Computed values

Y2CuGa (Fm-3m); r²SCAN; lowest q = 0 optical phonon frequency ν_opt (minus sign if imaginary): 72.96 cm⁻¹
spinel CuGa2O4 (Fd-3m); r²SCAN+D3(BJ)-ATM (remark: doubtful: the cell's symmetry or starting geometry may have kept it from a lower structure); N(E) within ~0.4 eV of E_F: 0.421 states/eV per atom